Simulation summary

- melt-quenched amorphous InGaZnO4 (quench rate 3 K/ps), 13 O atoms (those within 4 Å of the defect) at an O vacancy (charge 0; the missing O was bonded to 2 Ga and 1 Zn; nearest metals Ga at 1.4 Å, Zn at 1.4 Å, Ga at 2.1 Å, Zn at 3.5 Å and Zn at 3.6 Å): DFT-r2SCAN (remark: not checked against measurements; a learned potential made the glass) mean initial-state O 1s binding-energy shift (relative to the same atoms without the defect) -0.14 eV